Simulation summary

compound, symmetry, functional, remark, net magnetization [μB per atom]
Ti3NbIn2, "Cmmm, no. 65", r2SCAN meta-GGA, -, 0.0
Pt5Cd, P4/mmm, r2SCAN meta-GGA, the magnetic order is undecided, 0.0
Ti7Co16PbGe8, "Fm-3m, no. 225", r2SCAN meta-GGA, -, 0.5
CuV5O12, "C2, no. 5", r2SCAN meta-GGA, the magnetic order is undecided, 0.1
Pr7AlNb8O32, "C2, no. 5", r2SCAN meta-GGA, 4f moments left out, 0.0
V5Si2B, "I4/mcm, no. 140", r2SCAN meta-GGA, the magnetic order is undecided, 0.0
Zr2CdN, "P63/mmc, no. 194", r2SCAN meta-GGA, -, 0.0
Hf6C, "P-31m, no. 162", r2SCAN meta-GGA, -, 0.0
Hf5IrSb2, "I4/mcm, no. 140", r2SCAN meta-GGA, -, 0.0
Cu9Al27As17NSe18, Pmm2, r²SCANh, -, 0.0
CaZn2, "P63/mmc, no. 194", r2SCAN meta-GGA, -, 0.0
Ag4Cu8WP3S16, "Cm, no. 8", r2SCAN meta-GGA, the magnetic order is undecided, 0.0
Zn2SnSiAs4, "I-4, no. 82", HSE06 hybrid DFT, -, 0.0
La2GeS, "I41/amd, no. 141", r²SCAN+rVV10, -, 0.0
Sc2Tc3Fe, "P63/mmc, no. 194", r2SCAN meta-GGA, -, 0.0
ScGe3, Cmcm, r²SCAN+rVV10, -, 0.0
Nb3Rh7, "Cmmm, no. 65", r²SCAN+rVV10, -, 0.0
ZnBeSe2, I-42d, r²SCAN+rVV10, -, 0.0
Tl2Ti2O5, C2/m, HSE06 hybrid DFT, -, 0.0
MgHg4Te5, I-4, r2SCAN meta-GGA, -, 0.0
Ti5VC3, C2/m, r2SCAN meta-GGA, -, 0.0
Ba7PbW16O48, C2/m, DFT (PBEsol), -, 0.0
Ti3Mo2Si3, "P63/mcm, no. 193", r²SCAN+rVV10, -, 0.0
GaAlO3, "Pna21, no. 33", r²SCAN+rVV10, -, 0.0